DFT results

zircon-type HfSiO$_{4}$, N substituting for O (NO), charge 0, spin 1/2, about Cs symmetry, nucleus: O with 1 Si at 1.62 Å and 2 Hf at 2.11 to 2.26 Å, 2.81 Å from the atom with the most spin, mean of 2 alike by PBEsol on HSE06 geometries (remark: the sign means little, as η is near 1) → ¹⁷O C$_{Q}$ 2.37 MHz